First-principles data

At the HSE12 level, LiFeO3 in R-3 shows a theoretical lowest direct band-gap energy E_dir of 2.963 eV and a highest spin magnetic moment among all atomic sites of 2.920 Bohr magnetons.
At the DFT-HSE06 level, orthorhombic CaZnTi4O8 in Amm2 (remark: doubtful) shows a theoretical lowest direct band-gap energy E_dir of 1.023 eV.
At the DFT-HSE06 level, trigonal Sr5PbS6 in P-31m shows a theoretical lowest direct band-gap energy E_dir of 3.535 eV and a hole conductivity effective mass (directional harmonic mean) of 0.604 m_e.
At the DFT-HSE06 level, rhombohedral Li3MoO3F3 in R3 shows a theoretical lowest direct band-gap energy E_dir of 5.886 eV.
According to HSE06+D3(BJ), TiSnPtSe6 in P3m1 (remark: doubtful) has a theoretical lowest direct band-gap energy E_dir of 0.641 eV.
According to DFT-HSE06, cubic ReSTe in F-43m (uniaxial strain ε = +3% along [110]) has a theoretical lowest direct band-gap energy E_dir of 0.924 eV.
According to r2SCAN0, chalcopyrite AGS (+3.6% (100) biaxial strain) has a theoretical lowest direct band-gap energy E_dir of 3.091 eV and a median of the optical transition energies of 7.899 eV. Measurements on unstrained AgGaS2 (I-42d) find a band gap of 2.7 eV.
According to DFT-HSE06, hexagonal RbYbS2 in P6_3/mmc (remark: 4f levels left out) has a theoretical lowest direct band-gap energy E_dir of 4.168 eV, a G_VRH of 29.77 GPa, a Young's modulus (Voigt–Reuss–Hill average) of 74.00 GPa, an elastic stiffness c11 of 92.99 GPa, an elastic stiffness c12 of 29.28 GPa and an elastic stiffness c13 of 24.51 GPa.
According to B3PW91, trigonal MgAl2SiO6 in P-3m1 has a theoretical lowest direct band-gap energy E_dir of 3.552 eV and a median of the optical transition energies of 14.54 eV.
According to DFT-HSE06, Cu2CdSiSe2Te2 in C2 (-1% uniaxial strain along [001]) has a theoretical lowest direct band-gap energy E_dir of 1.385 eV, an energy relative to the unstrained structure of 0.383 meV atom⁻¹ and a uniaxial tensile stress (negative in compression) of -0.414 GPa.
According to TPSSh, monoclinic ZnN6 in C2 (at a pressure of 6 GPa) has a theoretical lowest direct band-gap energy E_dir of 3.662 eV and a median of the optical transition energies of 6.788 eV.
According to evGW0@r2SCAN, rhombohedral tetrapotassium cadmium hexachloride in R-3c (-1.5% (0001) biaxial strain) has a theoretical lowest direct band-gap energy E_dir of 7.319 eV.
At the DFT-HSE06 level, Pb5SnSe6 in P-3m1 (+2% biaxial strain in the (11-20) plane) shows a theoretical lowest direct band-gap energy E_dir of 0.627 eV, an energy relative to the unstrained structure of 6.657 meV atom⁻¹ and an average of the two in-plane principal stresses (tension taken as positive) of 1.815 GPa.
According to r2SCAN+D3(BJ), triclinic C4H10O in P1 (at a pressure of 1.5 GPa) has a theoretical lowest direct band-gap energy E_dir of 6.746 eV.
At the rev-vdW-DF2 level, orthorhombic Ge4SiC3 in Pmm2 shows a theoretical lowest direct band-gap energy E_dir of 0.616 eV.
At the DFT-HSE06 level, trigonal Be3Zn3SeTe5 in P3m1 shows a theoretical lowest direct band-gap energy E_dir of 1.918 eV and a hole conductivity effective mass (directional harmonic mean) of 0.363 m_e.
According to DFT-HSE06, MgAg2SnSe4 in I-42m (+1.5% biaxial strain in the (110) plane, other dimensions held) has a theoretical lowest direct band-gap energy E_dir of 1.026 eV, an energy relative to the unstrained structure of 3.908 meV atom⁻¹ and an average of the two in-plane principal stresses (tension taken as positive) of 1.484 GPa.
At the HSEsol level, trigonal ScBN2 in P3m1 (remark: doubtful: the gap is so narrow that the bands may be crossed or inverted) shows a theoretical lowest direct band-gap energy E_dir of 0.151 eV.
According to evGW@r2SCAN, SnWO5 in C2 (+3% uniaxial strain along [010], other dimensions held) has a theoretical lowest direct band-gap energy E_dir of 4.695 eV.
According to DFT-HSE06, orthorhombic ordered YGa2Sc0.5Al0.5N4 in Amm2 ([001] axis strained by -3%, remaining dimensions unchanged) has a theoretical lowest direct band-gap energy E_dir of 3.104 eV and a median of the optical transition energies of 7.808 eV.
According to B3PW91, trigonal Ga2Al2NP3 in P3m1 (uniaxial strain ε = +3% along [0001]) has a theoretical lowest direct band-gap energy E_dir of 1.104 eV.
According to DD-PBE0, monoclinic PtS2O8 in C2/m has a theoretical lowest direct band-gap energy E_dir of 4.637 eV and a median of the optical transition energies of 11.59 eV.
According to DFT (LDA), cubic Cs2SiH6 in Fm-3m (uniaxial strain ε = -2% along [001]) has a theoretical lowest direct band-gap energy E_dir of 2.675 eV.
According to DFT-r2SCAN, SnGeTe2 in R-3m (remark: doubtful: the gap is so narrow that the bands may be crossed or inverted) has a theoretical lowest direct band-gap energy E_dir of 0.062 eV.